Simulation summary

Task: estimate the RPA@r2SCAN result for ordered ScSi₀.₅Ge₀.₅ (Pm).
Answer: mixing enthalpy with respect to Cmcm ScSi and Cmcm ScGe 5.505 meV atom⁻¹